1. baddeleyite (ZrO2), complex formed by Ta on the Zr site and interstitial H (Ta_Zr–H_i), charge -1, spin 1/2, about C1 symmetry, nucleus: O with 3 Zr at 2.09 to 2.25 Å, 1 H at 2.17 Å and 1 Ta at 2.17 Å, 2.17 Å from the atom with the most spin: r2SCAN on HSE06 geometries (remark: in a test radical the isotropic part was over 25% off the all-electron value) isotropic ¹⁷O hyperfine constant A_iso -0.16 MHz, anisotropic part b of the ¹⁷O hyperfine interaction (A∥ = a_iso + 2b) -2.93 MHz